Computed values

According to r2SCAN+rVV10, (Mg, Si)-codoped w-Al₀.₆₇Sc₀.₃₃N with Mg on 2.08% and Si on 2.08% of cation sites (fully relaxed, single Al₃₀Sc₁₆SiMgN₄₈ SQS) has a unit-cell volume per cation site of 23.04 Å³, a c/a ratio of 1.533 and a mean internal coordinate u of 0.3945.
At the r2SCAN+rVV10 level, Mg-W co-doped h-BN-like GaN (25% Mg, 8.33% W of cation sites), constrained to be planar (fully relaxed, single Ga₃₂Mg₁₂W₄N₄₈ SQS) shows a unit-cell volume per cation site of 22.83 Å³ and a c/a ratio of 1.340.
According to r2SCAN+rVV10, polar orthorhombic HfO₂ (space group 29) with cation-site Al at 12.5% and compensating O vacancies on 3.12% of the O sublattice (Hf₂₈Al₄O₆₂ SQS (one configuration), (001) film strained biaxially by 0%, collective polarization reversal, anions crossing the cation planes, Pbcm-mediated) (remark: a more distorted form of the stress-free polar phase is lower) has a volume per cation at the transition state of 31.72 Å³ and a calculated energy band gap (at the transition state) of 3.87 eV.
At the r2SCAN+rVV10 level, Mg+Ge co-substituted rocksalt AlN (cation-site fractions: 4.17% Mg, 4.17% Ge) (fully relaxed, single Al₄₄Mg₂Ge₂N₄₈ SQS) shows a unit-cell volume per cation site of 16.61 Å³.
According to r2SCAN+rVV10, vacancy-compensated Hf-doped Al₀.₇₅Sc₀.₂₅N in the layered hexagonal phase, kept flat, with 6.25% Hf and 2.08% vacancies per cation site (Al₃₂Sc₁₂Hf₃N₄₈ SQS supercell, one configuration, coherent with wurtzite (0001) at -3% biaxial strain) has a unit-cell volume per cation site of 20.50 Å³, a c/a ratio of 1.478 and a (σxx + σyy)/2 with z along the plane normal, tensile positive of -38.5 GPa.
According to r2SCAN+rVV10, wz-AlN with a cation-site Y concentration of 8.33% (film orientation (0001), biaxial strain -2%, one Al₄₄Y₄N₄₈ SQS, switching path: uniform, via layered hexagonal) has a volume per cation at the transition state of 19.45 Å³, a c/a (TS) of 1.504 and a calculated energy band gap (at the transition state) of 3.25 eV.
According to r2SCAN+rVV10, layered hexagonal Al₀.₆₇Sc₀.₃₃N (layers constrained to be planar) co-doped with 8.33% Zn on the cation sublattice and 8.33% O on the anion sublattice (fully relaxed, single Al₂₈Sc₁₆Zn₄N₄₄O₄ SQS) has a unit-cell volume per cation site of 22.07 Å³ and a c/a ratio of 1.266.
According to r2SCAN+rVV10, polar orthorhombic (Pca21) ZrO₂ with Ce on 12.5% of the cation sites ((111) layer, 0% biaxial strain, one quasi-random Zr₂₈Ce₄O₆₄ structure, lowest polarization-inversion path found with no constraint on the path, 32 formula units) has a volume per cation at the transition state of 34.87 Å³ and a calculated energy band gap (at the transition state) of 2.42 eV.